DFT results

Q: What does DFT-HSE06 give for InGa2AlP3Sb [Cm]?
A: The highest zone-center phonon frequency of the computed cell is 395.2 cm⁻¹ and the energy of mixing ΔE_mix (reference states: In3AlP3Sb and Ga3AlP3Sb, both in space group R3m) is 13.54 meV/atom.

Task: estimate the SOGGA result for Al2GaAsP2 [I-4m2].
Answer: highest zone-center phonon frequency of the computed cell 440.0 cm⁻¹

Task: estimate the PET-MAD-S 1.6 (machine-learned potential) result for Ga2AlAs3 [F222].
Answer: highest zone-center phonon frequency of the computed cell 294.2 cm⁻¹

Q: What does DFT-PBEsol give for Ba3SrO4 [Pm-3m]?
A: The highest zone-center phonon frequency of the computed cell is 219.3 cm⁻¹.

Q: What does PET-MAD-S 1.6 (machine-learned potential) give for LuIr2B2N [I4/mmm]?
A: The highest zone-center phonon frequency of the computed cell is 1168 cm⁻¹.

Task: estimate the PET-OMat-S+D3(BJ) (machine-learned potential) result for TeSePtS6 [Cm].
Answer: highest zone-center phonon frequency of the computed cell 325.3 cm⁻¹

Q: What does DFT-PBEsol give for hafnium(IV) nitride [Fd-3m]?
A: The highest zone-center phonon frequency of the computed cell is 805.3 cm⁻¹.

Task: estimate the PET-OMat-S (machine-learned potential) result for AlTlBiAsTe4 [P2/m].
Answer: highest zone-center phonon frequency of the computed cell 140.7 cm⁻¹

Task: estimate the PET-OMat-S (machine-learned potential) result for NiSn2 [I4/mcm].
Answer: highest zone-center phonon frequency of the computed cell 160.4 cm⁻¹

Q: What does DFT-r2SCAN give for Li2MgBrCl3 [Amm2]?
A: The highest zone-center phonon frequency of the computed cell is 368.9 cm⁻¹ and the energy of mixing ΔE_mix (reference states: Li2MgBr4 and Li2MgCl4, both in space group Cmmm) is 6.298 meV/atom.

Q: What does DFT-r2SCAN give for ordered AlSb0.5As0.5 [P-4m2]?
A: The highest zone-center phonon frequency of the computed cell is 376.0 cm⁻¹ and the energy of mixing ΔE_mix (reference states: AlAs and AlSb, both in space group F-43m) is 38.50 meV/atom.

Task: estimate the DFT-r2SCAN result for CaHgAs [P-1].
Answer: highest zone-center phonon frequency of the computed cell 195.9 cm⁻¹

Task: estimate the LC-ωPBE result for ordered In0.2Al0.8As0.2P0.2Sb0.6 [Cm].
Answer: highest zone-center phonon frequency of the computed cell 433.0 cm⁻¹

Task: estimate the PET-MAD-S 1.6 (machine-learned potential) result for Ti2SiC [P4/mmm].
Answer: highest zone-center phonon frequency of the computed cell 564.6 cm⁻¹

Task: estimate the r2SCAN+D3(BJ) result for Zr2TiS2Se4 [C2/m].
Answer: highest zone-center phonon frequency of the computed cell 319.7 cm⁻¹

Task: estimate the PET-MAD-S 1.6 (machine-learned potential) result for Rh3As2 [P-4m2].
Answer: highest zone-center phonon frequency of the computed cell 288.5 cm⁻¹

Q: What does DFT-HSE06 give for In2Al4N3P3 [Cm]?
A: The highest zone-center phonon frequency of the computed cell is 732.2 cm⁻¹.

Task: estimate the DFT-r2SCAN result for RbKAu2SeS [Amm2].
Answer: highest zone-center phonon frequency of the computed cell 322.1 cm⁻¹ and energy of mixing ΔE_mix (reference states: RbKAu2S2 and RbKAu2Se2, both in space group Amm2) 5.501 meV/atom

Q: What does PET-OMat-S (machine-learned potential) give for CuGe2Sb2As [Cm]?
A: The highest zone-center phonon frequency of the computed cell is 238.5 cm⁻¹ and the energy of mixing ΔE_mix (reference states: CuGe2As3 and CuGe2Sb3, both in space group Imm2) is -2.569 meV/atom.

Task: estimate the SOGGA result for NaGaTe2 [I-42d] (remark: doubtful: it relaxed to a cell whose proportions differ from the given one's by over 8%).
Answer: highest zone-center phonon frequency of the computed cell 218.8 cm⁻¹

Q: What does DFT-r2SCAN give for ordered Cd0.5Hg0.5C2N2Se1.5S0.5 [P1]?
A: The highest zone-center phonon frequency of the computed cell is 2198 cm⁻¹ and the energy of mixing ΔE_mix (reference states: CdHgC4N4Se4 and CdHgC4N4S4, both in space group I-4) is 0.062 meV/atom.

Q: What does HSE06+D3 give for hafnium molybdate [P-3m1]?
A: The highest zone-center phonon frequency of the computed cell is 1054 cm⁻¹.

Q: What does rVV10 give for TeSe3O8 [Ama2]?
A: The highest zone-center phonon frequency of the computed cell is 834.3 cm⁻¹.

Q: What does MACE-MPA-0 (machine-learned potential) give for Cs2ThBrCl4I [I4mm]?
A: The highest zone-center phonon frequency of the computed cell is 268.2 cm⁻¹.